[r²SCAN+rVV10] RbTl₄Br₂Cl₃ (space group #71): shortest Tl–Cl bond length = 3.19 Å, shortest Rb–Cl bond length = 3.24 Å, shortest Tl–Br bond length = 3.25 Å